Compound	Symmetry	System	Method	Remark	Result
monoclinic HfO2	P21/c	Ti on Hf's site next to interstitial Li, net spin 1 μB at charge +2 and 0 μB at charge +1	HSE06	the same atoms are lower as another defect; the host also self-traps holes; such barriers missed their lab check, and real ones can be far lower	ΔEb for hole capture, q = +1 (classical, from potential energy curves along the configuration coordinate) 0.17 eV
diamond cubic Si	-	O_Si, net spin 1 μB at charge +1 and 0 μB at charge 0	HSE06	it has rearranged away from the named sites; a lower electronic state was found; one vibration describes it poorly; such barriers missed their lab check, and real ones can be far lower	ΔEb for hole capture, q = 0 (classical, from potential energy curves along the configuration coordinate) 0.11 eV
alpha-quartz SiO₂	P3₂21	Zr_Si–V_O complex, net spin 1 μB at charge +1 and 0 μB at charge 0	HSE06	one charge is never the lowest (negative U); from an extrapolated curve; such barriers missed their lab check, and real ones can be far lower	classical electron capture barrier at charge +1 from the configuration coordinate diagram 2.26 eV
ordered Hf₀.₅Zr₀.₅O₂	Pc	F_O–Hᵢ complex, on the O site with 1 Hf + 2 Zr neighbours at a mean 2.11 Å, net spin 1 μB at charge +1 and 0 μB at charge 0, in a metastable form at charge +1	HSE06	one charge is never the lowest (negative U); such barriers missed their lab check, and real ones can be far lower	classical electron capture barrier at charge +1 from the configuration coordinate diagram 0.60 eV; activation barrier for capture of an electron at charge +1, Marcus model 0.56 eV
wurtzite AlN	P63mc	Zn on Al's site next to a vacancy of N, net spin 0 μB at charge +2 and 1 μB at charge +1	DD-r2SCAN	such barriers missed their lab check, and real ones can be far lower	ΔEb for hole capture, q = +1 (classical, from potential energy curves along the configuration coordinate) 0.11 eV; ΔEb for h⁺ capture (Marcus), initial charge state +1 0.08 eV
rutile GeO₂	-	N_O, net spin 1 μB at charge +2 and 0 μB at charge +1, in a metastable form at charge +2	HSE06	one charge is never the lowest (negative U); such barriers missed their lab check, and real ones can be far lower	classical electron capture barrier at charge +2 from the configuration coordinate diagram 0.19 eV; ΔEb for hole capture, q = +1 (classical, from potential energy curves along the configuration coordinate) 0.24 eV
InGaZnO₄	P2/m	Si_Ga–V_Ga complex, with its cations ordered, net spin 1 μB at charge -1 and 0 μB at charge -2, in a metastable form at charge -1	r2SCAN	one charge is never the lowest (negative U); from an extrapolated curve; such barriers missed their lab check, and real ones can be far lower	ΔEb for hole capture, q = -2 (classical, from potential energy curves along the configuration coordinate) 0.07 eV
rutile TiO2	P42/mnm	Mg on Ti's site, net spin 0 μB at charge 0 and 1 μB at charge -1, in a metastable form at charge -1	DD-r2SCAN	the same atoms are lower as another defect; one charge is never the lowest (negative U); depends on the cell's size; the host also self-traps holes; such barriers missed their lab check, and real ones can be far lower	ΔEb for hole capture, q = -1 (classical, from potential energy curves along the configuration coordinate) 1.32 eV
β-Ga2O3	C2/m	Sn on Ga's site next to a vacancy of O, on the Ga site with 4 O neighbours at a mean 1.84 Å and the O site with 3 Ga neighbours at a mean 1.91 Å, net spin 1 μB at charge +2 and 0 μB at charge +1, in a metastable form at charge +2	r2SCAN	one charge is never the lowest (negative U); the pair isn't bound at some charges; the host also self-traps holes; such barriers missed their lab check, and real ones can be far lower	ΔEb for hole capture, q = +1 (classical, from potential energy curves along the configuration coordinate) 0.07 eV; ΔEb for h⁺ capture (Marcus), initial charge state +1 0.07 eV
diamond (C)	-	V_C–V_C complex, net spin 0 μB at charge +2 and 1 μB at charge +1	DD-r2SCAN	such barriers missed their lab check, and real ones can be far lower	ΔEb for hole capture, q = +1 (classical, from potential energy curves along the configuration coordinate) 0.01 eV; ΔEb for h⁺ capture (Marcus), initial charge state +1 0.01 eV
rutile SnO₂	P4₂/mnm	Fe_Sn, net spin 3 μB at charge +1 and 4 μB at charge 0	HISS	a lower electronic state was found; from an extrapolated curve; such barriers missed their lab check, and real ones can be far lower	classical electron capture barrier at charge +1 from the configuration coordinate diagram 1.22 eV
CaF₂	Fm3̄m	V_F, net spin 0 μB at charge +1 and 1 μB at charge 0	DD-r2SCAN	from an extrapolated curve; such barriers missed their lab check, and real ones can be far lower	classical electron capture barrier at charge +1 from the configuration coordinate diagram 0.08 eV
alpha-GaN	-	Fe_Ga–V_Ga complex, net spin 2 μB at charge 0 and 3 μB at charge -1	HSE06	the spin is unsure; may be a broken-symmetry spin state; the carrier changes its orbital on the way; from an extrapolated curve; such barriers missed their lab check, and real ones can be far lower	classical electron capture barrier at charge 0 from the configuration coordinate diagram 0.92 eV; ΔEb for hole capture, q = -1 (classical, from potential energy curves along the configuration coordinate) 0.91 eV
CuAu-type In₀.₅Ga₀.₅As	-	Pd_Ga, net spin 0 μB at charge +1 and 1 μB at charge 0	r2SCAN	from an extrapolated curve; such barriers missed their lab check, and real ones can be far lower	classical electron capture barrier at charge +1 from the configuration coordinate diagram 0.22 eV
3C-SiC	F-43m	Au on Si's site, net spin 1 μB at charge +2 and 2 μB at charge +1	r2SCAN	one charge would lose its carrier to a band; such barriers missed their lab check, and real ones can be far lower	ΔEb for hole capture, q = +1 (classical, from potential energy curves along the configuration coordinate) 0.09 eV; ΔEb for h⁺ capture (Marcus), initial charge state +1 0.09 eV
tetragonal SrTiO₃	-	Au_Ti, net spin 1 μB at charge 0 and 0 μB at charge -1	r2SCAN	one charge is never the lowest (negative U); depends on the cell's size; may include a distortion of the host itself; such barriers missed their lab check, and real ones can be far lower	classical electron capture barrier at charge 0 from the configuration coordinate diagram 0.00 eV; activation barrier for capture of an electron at charge 0, Marcus model 0.00 eV; ΔEb for hole capture, q = -1 (classical, from potential energy curves along the configuration coordinate) 0.03 eV; ΔEb for h⁺ capture (Marcus), initial charge state -1 0.02 eV
α-Al₂O₃	R3̄c	Ga_Al–Hᵢ complex, net spin 1 μB at charge -2 and 0 μB at charge -3, in a metastable form at charge -2	HSE06	it has rearranged away from the named sites; the pair isn't bound at some charges; such barriers missed their lab check, and real ones can be far lower	classical electron capture barrier at charge -2 from the configuration coordinate diagram 0.11 eV; activation barrier for capture of an electron at charge -2, Marcus model 0.10 eV
beta-Si3N4	P63/m	O on N's site next to interstitial H, on the N site with 3 Si neighbours at a mean 1.73 Å, net spin 1 μB at charge -1 and 0 μB at charge -2, in a metastable form at charge -2	DD-r2SCAN	one charge is never the lowest (negative U); a lower electronic state was found; the pair isn't bound at some charges; such barriers missed their lab check, and real ones can be far lower	classical electron capture barrier at charge -1 from the configuration coordinate diagram 0.16 eV; activation barrier for capture of an electron at charge -1, Marcus model 0.14 eV; ΔEb for h⁺ capture (Marcus), initial charge state -2 2.27 eV
wurtzite ZnO	P6₃mc	In_Zn–V_O complex, net spin 1 μB at charge +2 and 0 μB at charge +1	HSE06	one charge is never the lowest (negative U); the pair isn't bound at some charges; such barriers missed their lab check, and real ones can be far lower	classical electron capture barrier at charge +2 from the configuration coordinate diagram 0.39 eV; activation barrier for capture of an electron at charge +2, Marcus model 0.34 eV; ΔEb for hole capture, q = +1 (classical, from potential energy curves along the configuration coordinate) 0.04 eV; ΔEb for h⁺ capture (Marcus), initial charge state +1 0.04 eV
rhombohedral perovskite LaAlO₃	-	Ni_Al, net spin 1 μB at charge 0 and 2 μB at charge -1	HSE06	from an extrapolated curve; such barriers missed their lab check, and real ones can be far lower	ΔEb for hole capture, q = -1 (classical, from potential energy curves along the configuration coordinate) 0.04 eV
BN	F-43m	Ti on B's site, net spin 1 μB at charge 0 and 2 μB at charge -1	r2SCAN	such barriers missed their lab check, and real ones can be far lower	classical electron capture barrier at charge 0 from the configuration coordinate diagram 0.04 eV; activation barrier for capture of an electron at charge 0, Marcus model 0.04 eV
hexagonal La₂O₃	P3̄m1	N_O, net spin 1 μB at charge +4 and 2 μB at charge +3, in a metastable form at charge +4	DD-r2SCAN	may be a broken-symmetry spin state; one charge is never the lowest (negative U); the host also self-traps holes; such barriers missed their lab check, and real ones can be far lower	ΔEb for hole capture, q = +3 (classical, from potential energy curves along the configuration coordinate) 0.03 eV; ΔEb for h⁺ capture (Marcus), initial charge state +3 0.03 eV
cubic BAs	F4̄3m	Ni_B, net spin 2 μB at charge -1 and 1 μB at charge -2	HSE06	the carrier changes its orbital on the way; from an extrapolated curve; such barriers missed their lab check, and real ones can be far lower	classical electron capture barrier at charge -1 from the configuration coordinate diagram 0.01 eV
cubic Y₂O₃	-	Al_Y, on the Y site with 6 O neighbours at a mean 2.28 Å, net spin 2 μB at charge +2 and 1 μB at charge +1	HSE06	the carrier changes its orbital on the way; the host also self-traps holes; from an extrapolated curve; such barriers missed their lab check, and real ones can be far lower	ΔEb for hole capture, q = +1 (classical, from potential energy curves along the configuration coordinate) 0.05 eV; ΔEb for h⁺ capture (Marcus), initial charge state +1 0.06 eV